Calculated properties

## HfO2 in Pca21, Ti on Hf's site next to interstitial O, charge +1, spin 1/2, about C1 symmetry, nucleus: O with 1 Ti at 1.99 Å and 2 Hf at 2.09 to 2.12 Å, 3.34 Å from the atom with the most spin
DD-PBE0 on HSE06 geometries results
remark: this charge is never the stable one; the electron may be partly the host's own
¹⁷O hyperfine coupling (Axx + Ayy + Azz)/3: -3.79 MHz
anisotropic ¹⁷O hyperfine coupling constant b (A∥ = a + 2b): -3.70 MHz
oxygen-17 quadrupole coupling constant (QCC): -2.47 MHz
atomic spin population (Voronoi partitioning): 0.021 electrons

## rutile tin dioxide, F–Ga defect pair (FO–GaSn), charge +1, spin 1/2, about Cs symmetry, nucleus: O with 1 Ga at 2.18 Å and 2 Sn at 2.20 to 2.21 Å, with the most spin
PBEsol on HSE06 geometries results
¹⁷O hyperfine coupling (Axx + Ayy + Azz)/3: -19.1 MHz
anisotropic ¹⁷O hyperfine coupling constant b (A∥ = a + 2b): -69.0 MHz
oxygen-17 quadrupole coupling constant (QCC): -3.25 MHz
atomic spin population (Voronoi partitioning): 0.484 electrons

## rutile GeO2 in P42/mnm, Cd on Ge's site, charge 0, spin 1, about D2h symmetry, nucleus: O with 2 Ge at 1.84 Å and 1 Cd at 2.04 Å, 2.04 Å from the atom with the most spin, mean of 2 alike
r2SCAN on HSE06 geometries results
remark: in a test radical the isotropic part was over 25% off the all-electron value
¹⁷O hyperfine coupling (Axx + Ayy + Azz)/3: -34.1 MHz
anisotropic ¹⁷O hyperfine coupling constant b (A∥ = a + 2b): -16.4 MHz

## rutile (titanium dioxide), Os dopant on a Ti site (OsTi), charge +1, spin 3/2, about D2h symmetry, nucleus: O with 3 Ti at 1.95 to 1.96 Å, 4.08 Å from the atom with the most spin, mean of 8 alike
HSE06 results
¹⁷O hyperfine coupling (Axx + Ayy + Azz)/3: -0.18 MHz
anisotropic ¹⁷O hyperfine coupling constant b (A∥ = a + 2b): -0.24 MHz
oxygen-17 quadrupole coupling constant (QCC): 1.68 MHz
η_EFG: 0.89
atomic spin population (Voronoi partitioning): 0.002 electrons
Np↑ − Np↓ in the atom's PAW sphere: 0.002 electrons